Simulation summary

BiLaO2Se(0 1 0) surface (P21/m), 6.1-Å-thick slab
functional: PBEsol+D3
electron affinity: 2.14 eV

InCdLiSe3(0 1 0) surface (Cm), 10.5-Å-thick slab
functional: HSE06
electron affinity: 3.89 eV

La2LiSbO6(0 1 0) surface (P21/c), 11.5-Å-thick slab
functional: optPBE-vdW
electron affinity: 3.44 eV

potassium chromite(11-20) surface (P63/mmc), 7.6-Å-thick slab
functional: LDA
remark: not the ground state
electron affinity: 1.55 eV